At the PBEsol on r²SCAN geometries level, an Sn atom dissolved interstitially in amorphous ZrO$_{2}$ (charge q = +3, E$_{F}$ − E$_{VBM}$ = E$_{g}$/2, mean of the per-cell minimum-energy sites) (remark: not checked against measurements; a learned potential made the glass) shows a solution energy relative to bulk Sn of 0.31 eV and a dissolution energy with respect to a free Sn atom of -3.26 eV.
At the transition-state theory on r²SCAN+rVV10 level, one CH4 molecule in amorphous As2Se3 (at one cell's bottleneck, centred 2.14 Å from the nearest atom of the undisturbed glass, closest contact H to As 2.55 Å) (remark: not checked against measurements; a learned potential made the glass; one of the path's saddles is unconfirmed, so the barrier may be too low; a lower path may be missing; uncertain by an order of magnitude or more; a real film may be far more permeable) shows a log10 of that cell's dilute-gas permeability in mol/(m s Pa) at 25 °C of -30.4, a log10 of that cell's dilute-gas permeability in mol/(m s Pa) at 200 °C of -24.5 and a log10 of that cell's dilute-gas permeability in mol/(m s Pa) at 400 °C of -21.4.
According to scalar-relativistic CCSD(T), an isolated pair of neutral P and Fe atoms (lowest electronic state found, head-on collision, by centre-of-mass energy) (remark: not checked against measurements) has a r$_{min}$(E = 3000 eV) of 0.3047 Å.
According to r²SCAN on r²SCAN+rVV10 geometries, a C atom (bonded to 3 C and Ru, and to W of the surface) of intact adsorbed (2,4-dimethylpentadienyl)(ethylcyclopentadienyl)ruthenium on W(110) (clean surface) (surface coverage 0.88 nm⁻²) (remark: partly dissociated, with a bond stretched by over 18%) has a Bader effective charge of carbon in the ground state of -0.16 e, a Bader charge of C with the core hole (hole charge included) of -1.10 e and an increase in the adsorbate's Bader electron population with the core hole (an overestimate of the charge transfer) of 0.81.
According to r²SCAN+rVV10//rev-vdW-DF2, the reaction Ni(iPr-dad)2* → Ni(CH3CH(CH3)NCHCHNC(CH3)CH3)(iPr-dad)* + H* on Ni/Si-terminated NiSi(010) (axes b < a < c) (iPr-dad: 1,4-diisopropyl-1,4-diazabutadiene) (remark: this method puts whole depositions too far uphill) has a reaction energy for separately adsorbed reactants and products of -1.06 eV.
According to r²SCAN+rVV10, the band of the Si-O stretch of OH bonded to Si (mixed with the bend of OH bonded to Si; motion of the slab's own bonds; 8 modes per cell) at the reacting site after the step O-SiMe3* + AlCl3 → O-AlCl2* + SiMe3Cl (earlier: SiMe3(NMe2) binds at O-H and loses NMe2 as HNMe2) on α-cristobalite SiO2(101) with 4.9 single silanols per nm² (1.6 nm² cell) (remark: the product may have lower forms) has a mean internuclear distance r of the bonds taking part in the stretch of 1.626 Å, a longitudinal Cartesian force constant between the bonded atoms of 27.0 eV/Å² and a relative weight of the specified vibration in the band of 54 %.
At the rev-vdW-DF2 level, gaseous Bi(C5H9O)3 (C5H9O has SMILES CC(C)=CC[O-]) (from the crystal with space group P21/c, Z = 4 per primitive cell) (remark: the crystal's bond lengths may be wrong, to judge by measurements) shows a dipole moment of 4.12 D and a mean Bi-O bond length of 2.108 Å.
According to one-shot HSE06 on r²SCAN+rVV10 orbitals and geometries, brookite TiO$_{2}$(111) (Pbca, free-standing slab, 4 cation layers) (orientation given for a 9.2 × 5.4 × 5.1 Å bulk cell, each surface carrying 7 adsorbed H$_{2}$O per 74 Å²) (remark: not checked against measurements; some molecules are loosely bound and turn easily; sensitive to the arrangement of H; one-shot gaps come out too wide in this compound; the k-mesh can miss a band edge) has a bulk-referenced electron affinity (average of the two surfaces) of 3.40 eV.